ωB97M-V/SMD//B3LYP-D4 with 12 explicit outer waters predicts that the aqueous ligand substitution [Ru(C2H8N2)(H2O)4]³⁺ + C2H8N2 → [Ru(C2H8N2)2(H2O)2]³⁺ + 2 H2O (ligand, in any protonation state: ethylenediamine) (remark: this method missed its lab check; the method's mean absolute error on like measurements is 1.8 log units; a structure keeps a stray imaginary mode) has a log10 of the binding constant at 25 °C of 16.1 and a standard Gibbs energy of reaction at 25 °C of -92.0 kJ/mol.
PBEsol predicts that purple plague (AuAl2) [Fm-3m] (remark: not checked against measurements) has a ballistic conductance per area (across the (001) plane) of 0.744 ×10¹⁵ S/m², a ballistic conductance per area (across the (110) plane) of 0.721 ×10¹⁵ S/m², a ballistic conductance per area (across the (111) plane) of 0.764 ×10¹⁵ S/m² and a ballistic conductance per area (mean over all planes) of 0.744 ×10¹⁵ S/m².
PW6B95-D3(BJ)//ωB97X-D3(BJ) predicts that the gas-phase reaction In(CH3)3 + HI → In(CH3)2I + CH4 (remark: the same calculation in ωB97M-V missed its lab check on activation energies) has an activation enthalpy at 298 K (from separated reactants, singlet path) of 5.7 kJ/mol.
r2SCAN+rVV10 predicts that tetragonal (P42/nmc) Hf0.5Zr0.5O2 with Ce on 6.25% of the cation sites (clamped to the polar phase's (001) plane at -2% biaxial strain, in its own lowest orientation, one quasi-random Hf15Zr15Ce2O64 cell) (remark: this method missed its lab check) has a mean static permittivity (at fixed strain) of 40.8, a static permittivity normal to the film (at fixed strain, with its fourfold axis in the film's plane) of 53.6, a lowest principal static permittivity (at fixed strain) of 19.5, a middle principal static permittivity (at fixed strain) of 49.1 and a highest principal static permittivity (at fixed strain) of 53.7.
HSE06 predicts that B_i in an Ru(0001)/a-HfO2/Ru(0001) stack (interface 1, 1.5 Å from the electrode's surface plane, 10.5×10¹³ /cm²) (remark: one site in one model; run without spin) has a number of Bader electrons that the electrode gains from the defect of 0.31 and a Bader charge of the B atom of 0.68 e.
HSE06 predicts that wurtzite Al0.67Sc0.33N with O on 6.25% of the anion sites and compensating vacancies on 2.08% of the cation sites (stress-free, one quasi-random Al31Sc16N45O3 cell) (remark: the same calculation in r2SCAN+rVV10 missed its lab check) has an optical permittivity perpendicular to c of 4.61 and an optical permittivity along c of 4.77.
B2GP-PLYP-D3(BJ)//ωB97X-D3(BJ) gives the gas-phase dissociative electron attachment e⁻ + SiMe2(NCO) → SiMe2⁻ + NCO (remark: not checked against measurements) a thermochemical threshold energy at 0 K of 3.85 eV.
r2SCAN+rVV10//rev-vdW-DF2 predicts that the dissociation of adsorbed SiI3 into adsorbed SiI2 and I on Mo(110) (remark: the same calculation in rev-vdW-DF2 missed its lab check; a reactant or product has no intact minimum; further bonds break past the saddle) has an activation barrier from the adsorbed reactant of 0.02 eV.